{"formula": "Ca3Tl5Sb", "sg": "P63/mcm", "xc": "r²SCAN", "total magnetic moment per atom [Bohr magnetons per atom]": 0.00}